Computed values

## amorphous indium gallium oxide with an atomic In:Ga ratio of 1:5, O atom (bonded to 1 In and 2 Ga at 1.88 to 2.07 Å), non-defective cell, melt-quench realization 5
r2SCAN results
remark: such values missed their lab check; a learned potential made the glass
electric quadrupole coupling constant C_Q of the O-17 nucleus: 5.32 MHz
η (EFG): 0.27